* BaIn2(P2O7)2 in C2/c: DFT (r2SCAN) max. phonon frequency 1243 cm⁻¹, frequency of the uppermost LO branch as q → 0 1243 cm⁻¹, average phonon frequency 487 cm⁻¹, equivalent Debye temperature for the first phonon frequency moment 934 K, largest gap in the vibrational density of states (VDOS) 176 cm⁻¹, energy of zero-point lattice vibrations 90.6 meV/atom
* ordered Ba0.5Sr0.5Si2O2N2 in P1: DFT (r2SCAN) highest polar LO phonon frequency 1090 cm⁻¹
* ordered K1.5Na0.5CrO4 in C2/c: DFT (r2SCAN) rms vibrational amplitude of potassium along a single axis at T = 0 K 0.065 Å, rms vibrational amplitude of sodium along a single axis at T = 0 K 0.064 Å, rms vibrational amplitude of chromium along a single axis at T = 0 K 0.044 Å, rms vibrational amplitude of oxygen along a single axis at T = 0 K 0.075 Å
* Cs2Te2 (cesium telluride) in Pbam: HSE06 + spin-orbit coupling a-axis electrical conductivity per relaxation time σ/τ of the undoped material at 900 K 0.00012 ×10¹⁸ per Ω m s, relaxation-time-normalized electrical conductivity of the undoped crystal parallel to the b axis at 900 K 0.00013 ×10¹⁸ per Ω m s, c-axis electrical conductivity per relaxation time σ/τ of the undoped material at 900 K 0.00023 ×10¹⁸ per Ω m s